4H-carborundum, vanadium at the Si position paired with a Si antisite on the C site, 4H polytype, charge +3, on the C site with 4 Si at 1.88 to 1.90 Å, atom: C with 4 Si at 1.92 to 1.99 Å and 1 V at 2.08 Å, 2.1 Å from the defect by HSE06 ΔSCF on r²SCAN geometries (remark: such values missed their lab check) -> C 1s binding energy shift with respect to the corresponding site in the pristine bulk 1.88 eV, C 1s XPS chemical shift vs. the mean of all carbon sites in the defect-free crystal 1.86 eV
fluorinated m-HfO2(-111) slab with 18.3 F atoms per nm² of surface, C atom (bonded to 3 H and N; 1.7 Å above the adsorbate-free surface's top heavy atom) of intact adsorbed HfCp(NMe2)3, areal coverage of 0.76 per square nanometer by HSE06 ΔSCF on r²SCAN+rVV10 geometries (remark: not checked against measurements; the surface is metastable, as it has a lower form; a bond of the surface opens) -> shift in C 1s core-electron binding energy (CEBE) from C coordinated to 3 H and one N in an isolated HfCp(NMe2)3 molecule 0.74 eV
α-cristobalite SiO2(101) surface with 4.9 single silanol groups per nm², C atom (bonded to H, 2 C and Sr; one of 10 alike) of intact adsorbed SrCp2, areal coverage of 0.61 per square nanometer by r²SCAN ΔSCF on r²SCAN+rVV10 geometries (remark: not checked against measurements) -> core-level C 1s binding-energy shift (relative to C bonded to H, 2 C and Sr in gaseous SrCp2) -1.15 eV, initial-state part of the C 1s shift (relative to C bonded to H, 2 C and Sr in gaseous SrCp2) -0.43 eV, final-state (screening) part of the C 1s shift (relative to C bonded to H, 2 C and Sr in gaseous SrCp2) -0.72 eV
(2×2)-O_hcp/Ru(0001) at θ_O = 0.25, C atom (bonded to H and 2 C) of intact adsorbed 2,2,6,6-tetramethyl-3,5-heptanedione (enol), areal coverage of 0.57 per square nanometer by RPBE ΔSCF on r²SCAN+rVV10 geometries (remark: not checked against measurements) -> core-level C 1s binding-energy shift (relative to C bonded to H and 2 C in gaseous Hthd, after adding the adsorbate-free surface's work function) -0.52 eV
uncovered (110) face of molybdenum, C atom (in C2H6FSi; bonded to 3 H and Si) of reacted SiMe3F (split into C2H6FSi (on Mo) and CH3 (on Mo)), areal coverage of 0.89 per square nanometer by RPBE ΔSCF on r²SCAN+rVV10 geometries (remark: not checked against measurements; other products may be lower) -> core-level C 1s binding-energy shift (relative to C bonded to 3 H and Si in gaseous SiMe3F, after adding the adsorbate-free surface's work function) -1.31 eV
bare Ta(110), C atom (in CH3; bonded to 3 H, and to 3 Ta of the surface; one of 2 alike) of the adsorbed product of the step AlMe2* → AlMe* + Me* (earlier: AlMe3 monomer dissociates at its bond to Me), coverage 0.81 per nm² by RPBE ΔSCF on r²SCAN+rVV10 geometries (remark: not checked against measurements; the product may have lower forms) -> ΔBE(C 1s) vs. C bonded to 3 H and Al in AlMe3(g) (adsorbate-free surface work function added) -0.65 eV
hydroxylated α-Al2O3(0001), with 15.3 bridging OH per nm², C atom (in a molecule with no bond to the surface; bonded to 3 H and N; one of 10 alike) of intact adsorbed Ta(NMe2)5, coverage 0.73 per nm² by r²SCAN ΔSCF on r²SCAN+rVV10 geometries (remark: not checked against measurements) -> C 1s core-level shift vs. C bonded to 3 H and N in gas-phase Ta(NMe2)5 -0.81 eV, initial-state part of the C 1s shift (relative to C bonded to 3 H and N in gaseous Ta(NMe2)5) -0.12 eV, final-state (screening) part of the C 1s shift (relative to C bonded to 3 H and N in gaseous Ta(NMe2)5) -0.69 eV
hydroxylated wurtzite ZnO(0001) surface with 5.6 OH per nm² in bridge sites, C atom (in C5H14NOSn; bonded to 3 H and N; one of 2 alike) of the adsorbed product of the step O-Sn(iPr)(NMe2)2* + H2O → O-Sn(iPr)(NMe2)(OH)* + HNMe2 (earlier: Sn(iPr)(NMe2)3 binds at O-H and loses NMe2 as HNMe2), areal coverage of 0.92 per square nanometer by HSE06 ΔSCF on r²SCAN+rVV10 geometries (remark: not checked against measurements; the slab has an unscreened polarization field; the product may have lower forms) -> core-level C 1s binding-energy shift (relative to C bonded to 3 H and N in gaseous Sn(iPr)(NMe2)3) -2.21 eV